transition-state theory on r2SCAN+rVV10 (no better than guessing on published processes) gives the initial uptake of tetrakis(dimethylamido)zirconium after the inhibitor (dimethylamino)trimethylsilane (100 Pa; a full layer wherever it stays) on clean Cu(111) vs. amorphous SiO2 with 4.1 OH/nm² (at 10 Pa precursor) (remark: this method missed its lab check on sticking probabilities; first steps on ideal surfaces, not a film's selectivity; one patch of a glass that a learned potential made; the slab has a lower form; this approach missed its lab check on selectivity; uptake on Cu(111) may be too high; uptake on SiO2 may be too high) a log10 of the uptake rate on Cu(111) over that on SiO2 (150 °C) of 19.9 and a log10 of the uptake rate on Cu(111) over that on SiO2 (250 °C) of 18.1.